Computed values

With DD-RSH-CAM with spin-orbit coupling, we obtain for CdZn3S4 (P-43m) a calculated lowest direct band-to-band transition energy minus band gap in DD-RSH-CAM of 0.00 eV.